Sc3CuPt [P2/c] (2 + 2 superlattice) was studied in r2SCAN, where its average distance between Pt and its 8 nearest neighbours equals 2.791 Å and its average distance between Cu and its 8 nearest neighbours equals 2.803 Å.